Calculated properties

Q: What does DFT-PBEsol give for a (010) slab of Ga3Al2P4As (space group Cm, No. 8) (film 7.8 angstroms in thickness)?
A: The valence band maximum below the vacuum level is 5.4 eV.

Task: estimate the DFT-PBE result for a (100) film of ZrO2 (slab thickness of about 8 Å).
Answer: EA 3.6 eV